Computed values

Calculations on MnO3Sr (#221) with r2SCAN yield a shear modulus μ of 127 GPa and a Young's modulus (Y) of 313 GPa.

With r2SCAN+rVV10, we obtain for ordered Mg0.75Zn0.25Te (#115) a ρ of 4.21 g/cm3, a decomposition energy (negative if stable) of 13 meV atom⁻¹ and a cohesive energy of 3.04 eV atom⁻¹.

Calculations on the (0001) surface of C6N16 (#176) with r2SCAN+rVV10 yield a surface energy of 0.1 J/m2.

Calculations on F24HgMn15O4 (#8) with r2SCAN+U yield a ΔE_f of -2.7 eV atom⁻¹.

With r2SCAN, we obtain for the (22-43) surface of Ge2W (#180) a surface energy of 1.1 J/m2.

With r2SCAN+Gutzwiller, we obtain for GaNi2O4 (#227) a mass enhancement in the Gutzwiller approximation of 1.49.

With r2SCAN, we obtain for pyrite-type CdO2 a total magnetic moment per atom of 0.0 μB per atom.

With r2SCAN, we obtain for the (001) surface of MoNTa (#129) a surface energy of 1.4 J/m2.

With r2SCAN, against HSE06's band edges, we obtain for a substitutional vanadium impurity at the Ga site in wurtzite GaN a donor transition level below the conduction band minimum of 1.21 eV and a deepest defect transition level, from the nearer of the VBM and CBM of 1.37 eV.

Calculations on O16Sr2Zr7 (#148) (start: r²SCAN) with GW (G0W0 from r2SCAN) yield a calculated bandgap energy of 6.1 eV.

Calculations on 1T-Se2Ti with r2SCAN+D4 yield an energy barrier for interlayer sliding of 2.51 meV/Å² and an energy barrier for interlayer sliding at the more resistant gap if two exist of 2.51 meV/Å².

With r2SCAN, we obtain for the (130) surface of WIr2 (Cmcm) a workfunction of 5.0 eV.